crystal  space group  theory  minimum Grüneisen parameter of zone-center modes above 50 cm⁻¹  Grüneisen constant of the highest-wavenumber vibration at the Brillouin zone centre  slope of wavenumber versus pressure for the highest mode at the Brillouin zone centre [cm⁻¹ per GPa]  maximum phonon frequency ω_max at the Gamma point (no NAC) [cm⁻¹]  pressure coefficient of the highest-frequency Raman mode [cm⁻¹ per GPa]  hydrostatic bulk modulus [GPa]
Hf2GeN4  #227  r2SCAN meta-GGA  0.57  1.77  5.94  756  5.94  226